At the r2SCAN meta-GGA level, Mn4Fe3Ni (space group P4/mmm, tetragonal) (remark: doubtful: the cells may be in different spin or electronic states, so their differences needn't come from the stated change) shows a net spin moment of 2.14 μ_B/atom.
At the HSE06 hybrid DFT level, HfV2O (space group Cmmm) (remark: doubtful: it relaxed to a cell whose proportions differ from the given one's by over 8%) shows a net spin moment of 0.24 μ_B/atom.
At the BEEF-vdW level, Co3PdN (space group Pm-3m) shows a net spin moment of 1.05 μ_B/atom.
According to PBEsol+SOC, Gd2Rh6BC (space group Fm-3m, cubic) has a net spin moment of 1.38 μ_B/atom.
According to HSE06 hybrid DFT, SrMoF6 (space group C2/m, monoclinic) (biaxial ε_∥ = -0.75%, (100) plane) has a net spin moment of 0.25 μ_B/atom.
According to DFT-LDA, MnRu (space group P4/mmm, tetragonal) has a net spin moment of 0.00 μ_B/atom.
At the PBEsol+SOC level, CoPd3Ni4 (space group P4/mmm, tetragonal) shows a net spin moment of 0.67 μ_B/atom.
At the PBEsol+SOC level, TiAlO3 (space group R-3) shows a net spin moment of 0.20 μ_B/atom.